Computed values

hydrogenated amorphous silicon carbide (a-SiC:H, 42 at.% H, Si₄₀C₄₄H₆₀ cell), reaction Si-H + NH3 → Si-NH2 + H2 of one molecule with one Si-H bond, single site chosen for low TS energy, bond length: 1.49 Å, attacked Si coordination: 1 H + 3 C, leaving H coordination: 1 Si; PBE0-D3(BJ) on r2SCAN+rVV10 geometries (remark: the glass is a bond-switching model; the highest of 2 saddles); calculated HOMO–LUMO gap of the transition-state cell at Γ 4.43 eV
gas-phase dissociative ionization e⁻ + CH2SiMe3 → CH3Si(CH2)CH3 + CH3⁺ + 2 e⁻, parent molecule: trimethylsilylmethyl radical; r2SCAN-D4//ωB97X-D3(BJ) (remark: not checked against measurements); thermochemical onset at 0 K 12.44 eV
decomposition of surface-bound CH₃C(CH₃)C(CH₃)CH₃ to surface-bound CH₃C(CH₂)C(CH₃)CH₃ and hydrogen adatom on Ru(0001); optB88-vdW//rev-vdW-DF2 (remark: the same calculation in rev-vdW-DF2 missed its lab check); activation barrier relative to the adsorbed reactant 0.32 eV; energy of the activated complex relative to the reactant in the gas phase -0.83 eV
adsorbed AlCl₃ on 4H-SiC(0001):H with every surface Si site bearing one H, molecularly adsorbed at 1.02 per nm²; ωB97M-V//r2SCAN+rVV10 (remark: not checked against measurements; counts from the monomer, though the vapour can be largely dimers); E_ads (negative for stable adsorption) -0.50 eV
amorphous indium gallium zinc oxide with an atomic ratio of In:Ga:Zn = 5:1:3, O atom (neighbours Zn at 2.02 Å (which has 4 O), Zn at 2.04 Å (4 O), In at 2.18 Å (5 O), In at 2.21 Å (6 O)), pristine, quenched model 3, 1 eV broadening, energies calibrated against the measured ZnO peak; LAK with a full core hole on r2SCAN geometries (remark: such values missed their lab check; a learned potential made the glass); E_peak (O K-edge XAS, peak 5 of 5) 547.1 eV
(101) surface of α-cristobalite SiO₂ with a single-silanol density of 4.9 nm⁻², Ru atom (in C7H9Ru; bonded to 5 C, and to 2 O of the surface) of the adsorbed product of the step O-H* + Ru(EtCp)(dmpd) → O-Ru(EtCp)* + Hdmpd (dmpd = 2,4-dimethylpentadienyl), at a coverage of 0.61/nm²; HSE06 ΔSCF on r2SCAN+rVV10 geometries (remark: not checked against measurements; the product may have lower forms; less sure for a transition metal in a compound); core-level Ru 3d5/2 binding-energy shift (relative to Ru bonded to 10 C in gaseous Ru(EtCp)(dmpd)) 0.65 eV
NiAs-type platinum monobismuthide (space group P6₃/mmc), grain-boundary-free, perfectly rough surfaces (p = 0), orientationally averaged; r2SCAN + a Boltzmann size-effect model (remark: not checked against measurements; its bulk resistivity comes from a calculation that missed its lab check); film resistivity ρ at t = 5 nm, T = 295 K 21.5 micro-ohm cm; film resistivity ρ at t = 10 nm, T = 295 K 16.6 micro-ohm cm; film resistivity ρ at t = 20 nm, T = 295 K 14.0 micro-ohm cm; film resistivity ρ at t = 50 nm, T = 295 K 12.5 micro-ohm cm
transition state for conversion of TaBr₅ and HI into TaBr₄I and HBr by homogeneous vapor-phase protonolysis, singlet-state reaction; ωB97X-D3(BJ); d(Ta–Br) of the breaking bond 2.69 angstrom; bond order (Mayer) of the Ta–Br bond undergoing cleavage 0.66; d(H–I) of the breaking bond 1.85 angstrom; bond order (Mayer) of the H–I bond undergoing cleavage 0.51; incipient Ta–I bond distance 2.90 angstrom; Mayer bond order between the bond-forming Ta and I atoms 0.67
gaseous F3NO, name: trifluoramine oxide; ωB97X-D3(BJ); N-O internuclear distance 1.156 angstrom; centre-to-ligand N–F distance 1.415 angstrom; ∠F–N–F 101 °; F–N–O interatomic angle 117 °
Ta₅N₆ (space group P6₃/mcm), cell and coordinates from the r²SCAN meta-GGA; LAK + Boltzmann transport with a constant mean free path (remark: the same calculation in r2SCAN missed its lab check; a component's sign depends on the scattering that is assumed); ordinary Hall coefficient R0 at 295 K in a weak field parallel to a (negative for electron-like carriers) -7.01 ×10⁻¹⁰ m³/C; RH (ordinary, B → 0, B ∥ c, T = 295 K, negative if electron-like) 2.03 ×10⁻¹⁰ m³/C; ordinary Hall coefficient R0 in the weak-field limit at 295 K, averaged over directions (negative for electron-like carriers) -4.00 ×10⁻¹⁰ m³/C
wurtzite AlN with Ca on 16.7% of the cation sites and Hf on 16.7% of the cation sites, (0001) film at 0% biaxial strain, one quasi-random Al32Ca8Hf8N48 cell, single domain; PBEsol (remark: not checked against measurements); C11 259 GPa; C12 129 GPa; C13 114 GPa; C33 205 GPa; C44 77 GPa
the gas-phase dissociation SiH(NHtBu)2⁺ → Si(NHtBu)2 + H⁺; ωB97M-V//ωB97X-D3(BJ) (remark: not checked against measurements); ΔE of dissociation at 0 K 9.94 eV
amorphous InGaZnO₄ cooled from the melt at 3 K/ps, In atom (bonded to 5 O; 3.51 Å from the defect) at interstitial H (charge -1; as H on metal; nearest metals Zn at 1.6 Å, Zn at 1.7 Å, Ga at 2.7 Å, In at 2.9 Å and In at 3.3 Å); r2SCAN (remark: such values missed their lab check, which had only other elements; a learned potential made the glass; usually not the lowest form at this charge); ¹¹⁵In nuclear quadrupole coupling constant (C_Q) -66 MHz; asymmetry parameter η of the electric field gradient tensor 0.54
amorphous indium gallium zinc oxide with an atomic ratio of In:Ga:Zn = 4:2:3, In atom (bonded to 5 O; 3.26 Å from the defect) at an O vacancy holding two H (charge 0; as two H on metals; the missing O was bonded to 3 In; nearest metals In at 1.9 Å, In at 2.2 Å, In at 2.3 Å, Zn at 2.9 Å and Zn at 3.2 Å); r2SCAN (remark: such values missed their lab check, which had only other elements; a learned potential made the glass); ¹¹⁵In nuclear quadrupole coupling constant (C_Q) -87 MHz; asymmetry parameter η of the electric field gradient tensor 0.71
SiOH* on tetragonal MoSi₂(110) (Mo/Si termination); r2SCAN+rVV10//rev-vdW-DF2 (remark: the same calculation in rev-vdW-DF2 missed its lab check); E_f [H₂O(g)/SiH₄(g)/H₂(g) reference] -1.41 eV
scission of IrF₆* into IrF₅* and F* on the (011) face of IrSi terminated by Si (axes b < a < c); harmonic transition-state theory on rev-vdW-DF2 (remark: this method missed its lab check on barriers; it probably has a faster way to split; the saddle is mainly another motion than the bond's breaking); log₁₀ of the forward rate constant kf (s⁻¹) at 200 °C 11.0; log₁₀ of the forward rate constant kf (s⁻¹) at 300 °C 11.2; log₁₀ of the forward rate constant kf (s⁻¹) at 400 °C 11.4; common logarithm of the rate constant of the back reaction in s⁻¹ per site, at 300 °C and unit coverages -12.0; log₁₀ of the surface reaction probability per collision from the gas phase at 300 °C 0.0
amorphous ternary oxide containing indium and zinc in a mole ratio of 2 to 1, O atom (neighbours Zn at 2.05 Å (which has 4 O), In at 2.06 Å (4 O), In at 2.16 Å (6 O), In at 2.24 Å (5 O)), melt-quench model no. 1, without defects; LAK ΔSCF on r2SCAN geometries (remark: not checked against measurements; a learned potential made the glass); O 1s core-level shift (CLS) from the mean O binding energy in the pristine film 0.31 eV
aluminum (space group Fm3̄m), cleavage along the (210) plane, cleaved between atomic layers spaced 0.89 Å apart; r2SCAN; traction at a rigid opening displacement of 0.15 Å 7.56 GPa; traction at a rigid opening displacement of 0.3 Å 11.9 GPa; traction at a rigid opening displacement of 0.45 Å 14.0 GPa; traction at a rigid opening displacement of 0.6 Å 14.6 GPa; traction at a rigid opening displacement of 0.8 Å 13.7 GPa; traction at a rigid opening displacement of 1.05 Å 11.2 GPa
gaseous Ni(CO)(N2)⁻, doublet, anion of: carbonyl(dinitrogen)nickel; ωB97X-D3(BJ); q_Hirshfeld(Ni) -0.25 e; Hirshfeld charge on the CO ligand -0.35 e; Hirshfeld charge on the dinitrogen ligand -0.40 e; integrated spin density on the Ni atom (Hirshfeld partitioning) 0.00; carbonyl ligand Hirshfeld spin population 0.37; Hirshfeld spin population on the dinitrogen ligand 0.63
SiH₄ adsorbate on PtSi(011) with Si termination, indexed with axes b < a < c; r2SCAN+rVV10//rev-vdW-DF2 (remark: the same calculation in rev-vdW-DF2 missed its lab check on binding energies); ΔG_ads (harmonic approximation, 200 °C, 10 Pa) 0.70 eV; ΔG_ads (harmonic approximation, 300 °C, 10 Pa) 0.87 eV; ΔG_ads (harmonic approximation, 400 °C, 10 Pa) 1.05 eV
electron-attachment-induced cleavage of vapor-phase COS into neutral CS and the atomic oxygen anion; B2GP-PLYP-D3(BJ)//ωB97X-D3(BJ) (remark: not checked against measurements); thermochemical onset at 0 K 5.61 eV
non-crystalline HfO₂ with 6.7 surface OH groups per square nanometer, reaction O-[C4H12NSi]* + HfCp(OMe)3 → O-Hf(C5H5)(OMe)2* + [C4H12NSi]OMe (HfCp(OMe)3 = (cyclopentadienyl)trimethoxohafnium) at a full inhibitor layer of bis(dimethylamino)dimethylsilane (bound by SiMe2(NMe2)2 + H* → SiC4H12N* + C2H7N; 1.7 per nm²), less one molecule per cell,, 1.19 nm² surface unit cell; r2SCAN+rVV10 (remark: one patch of a glass that a learned potential made); reacting Si-O distance at the transition state (shorter of two) 1.78 angstrom; longer of the two Si-O distances involved in the reaction at the transition state 2.25 angstrom; reacting Hf-O distance at the transition state (shorter of two) 2.08 angstrom; longer of the two Hf-O distances involved in the reaction at the transition state 2.21 angstrom
amorphous ternary oxide containing indium and zinc in a mole ratio of 1 to 3, In atom (bonded to 6 O; 2.66 Å from the defect) at interstitial H (charge +1; as a hydroxyl; nearest metals Zn at 2.4 Å, Zn at 2.4 Å, Zn at 2.4 Å, In at 2.5 Å and In at 2.7 Å); HSE06 on r2SCAN geometries (remark: such values missed their lab check, which had only other elements; a learned potential made the glass; the sign means little, as η is near 1); ¹¹⁵In nuclear quadrupole coupling constant (C_Q) 148 MHz
*Ta(CH₃)Cl₂ → *Ta(CH₃)Cl + *Cl on TaSi₂(101̄2) (Si-terminated); harmonic transition-state theory on optB88-vdW//rev-vdW-DF2 (remark: the same calculation in rev-vdW-DF2 missed its lab check on barriers; the surface itself rearranges); log₁₀ of the forward rate constant kf (s⁻¹) at 200 °C 7.9; log₁₀ of the forward rate constant kf (s⁻¹) at 300 °C 8.8; log₁₀ of the forward rate constant kf (s⁻¹) at 400 °C 9.4
amorphous indium gallium zinc oxide with an atomic ratio of In:Ga:Zn = 1:2:1, Zn atom (bonded to 4 O; 3.49 Å from the defect) at an O vacancy holding one H (charge -1; as H on metal; the missing O was bonded to 1 In, 1 Ga and 1 Zn; nearest metals In at 2.0 Å, Zn at 2.1 Å, Ga at 2.6 Å, Ga at 3.2 Å and Zn at 3.5 Å); LAK on r2SCAN geometries (remark: such values missed their lab check; a learned potential made the glass; metals trap two of the electrons, and in HSE06 such forms are almost never as stable as charge +1; includes a lasting rearrangement of the glass); ⁶⁷Zn quadrupole coupling constant (C_Q) 18.1 MHz
bixbyite In2O3 (space group Ia-3), Cr on In's site, charge +1, spin 1, on the In site with 6 O at a mean 2.19 Å, about C2 symmetry, nucleus: In with 6 O at 2.16 to 2.30 Å, 3.35 Å from the atom with the most spin, mean of 2 alike; DD-PBE0 on HSE06 geometries (remark: the isotropic part lacks core polarization); Fermi contact hyperfine parameter a of ¹¹⁵In 39.0 MHz; b(¹¹⁵In) (A∥ = a + 2b) 1.22 MHz
non-crystalline Al₂O₃ with 7.2 surface OH groups per square nanometer, reaction [C5H9O2]* + MoCl5 → Cl* + [C5H9O2]MoCl4 at a full inhibitor layer of pivalic acid (bound by tBuCOOH + OH* → C5H9O2* + H2O; 3.6 per nm²), less one molecule per cell,, 1.11 nm² surface unit cell; HSE06-D3(BJ)//r2SCAN+rVV10 (remark: not checked against measurements; from a constrained structure, not a true saddle; one patch of a glass that a learned potential made; the slab has a lower form); transition-state level, with the zero of energy at the separated reactants 0.43 eV; Ea from the adsorbed state 1.38 eV
CN* adlayer on Sc–Si-terminated ScSi(010) (axis lengths c < a < b), 1.16 nm² surface supercell; rev-vdW-DF2; work function at an adsorbate density of 0.9 nm⁻² 3.50 eV; layer-averaged Bader charge of the adsorbates at a surface density of 0.9 nm⁻² -0.88 e; work function at an adsorbate density of 3.4 nm⁻² 5.08 eV; layer-averaged Bader charge of the adsorbates at a surface density of 3.4 nm⁻² -0.82 e; work function at an adsorbate density of 4.3 nm⁻² 5.52 eV; layer-averaged Bader charge of the adsorbates at a surface density of 4.3 nm⁻² -0.81 e
NiSi (space group Pnma), Li on Ni's site; RPBE on r2SCAN geometries (remark: not checked against measurements); E_sol(Li), μ_Li = E_bulk(Li), μ_Ni = E_bulk(Ni) 1.60 eV
extra aluminum atom in compacted amorphous SiO₂, charge state +1, averaged over cells; r2SCAN (remark: not checked against measurements; the glass is a bond-switching model); overall barrier to travel 10 Å from the most stable position 2.56 eV
gaseous Ir(thd)(CO)⁺, cation of: carbonyl(2,2,6,6-tetramethyl-3,5-heptanedionato)iridium; ωB97M-V//ωB97X-D3(BJ); 2S+1 (ground state) 2
the gas-phase ion-pair formation e⁻ + Cr(acac)3 → Cr(acac)2⁺ + acac⁻ + e⁻, acac: acetylacetonato; PBE0-D3(BJ)//ωB97X-D3(BJ) (remark: not checked against measurements); thermochemical onset at 0 K 6.94 eV